Computed values

optB88-vdW//rev-vdW-DF2 predicts that the reaction SiF4* → SiF3* + F* on Si-terminated PtSi(011) (axes b < a < c) precovered with 10.1 Si per nm² (1.58 nm² cell) (remark: the same calculation in rev-vdW-DF2 missed its lab check on clean surfaces' barriers) has an activation barrier from the adsorbed reactant of 0.81 eV, a reverse activation barrier from the separately adsorbed products of 1.52 eV and an energy of the transition state relative to the gas-phase reactant of 0.48 eV.

r2SCAN-D4/SMD//B3LYP-D4 gives the aqueous cleavage of the Hf-O bond of Hf(OH)3-OHf(OH)3 (a cluster model of HfO2) by water (4 further explicit waters, in pure water, hydrolysis) (remark: this method missed its lab check; includes the metal's uptake of water; the metal may hold too few waters; forms with a further bridge, which can be much lower, were left out) a Gibbs energy of the reactant complex relative to the separated reactants (25 °C) of -113.8 kJ/mol, a Gibbs energy of the transition state relative to the separated reactants (Hf-O breaks, 25 °C) of -59.7 kJ/mol and a Gibbs energy of the product complex relative to the separated reactants (25 °C) of -88.9 kJ/mol.